Simulation summary

HSE06 run on SiO2/Si(001) (model 3), Si atom (bonded to 1 O at 1.66 Å and 3 Si at 2.37 to 2.61 Å; 1.4 Å from the defect's centre; 0.9 Å into the Si from the interface) at an O vacancy (charge 0; 0.4 Å into the Si from the interface) in a stack (remark: one small model of the interface) finished: IAO atomic charge of silicon in the electronic ground state = 0.57 e